vacant O site near the boundary between non-crystalline HfO2 and non-crystalline In3GaZn2O8, 0.5 Å deep in a-In3GaZn2O8, measured from interface 2
functional: HSE06
remark: one site in one model; one charge is only metastable; the defect moves or rebonds away from this site; a lower structure may be missing; this method missed its lab check
+2/+1 CTL referenced to the VBM of amorphous In3GaZn2O8: 3.85 eV

an O vacancy with added S near the interface of amorphous Al2O3 on amorphous In3GaZn2O8, 0.4 Å into the amorphous In3GaZn2O8 from interface 1
functional: HSE06
remark: one site in one model; the glass itself may hold the carrier; the passivant doesn't stay bonded at the defect; includes a wider rearrangement of the stack; an unsure charge correction; this method missed its lab check
+4/+2 CTL referenced to the VBM of amorphous In3GaZn2O8: 2.04 eV
+4/0 CTL referenced to the VBM of amorphous In3GaZn2O8: 2.04 eV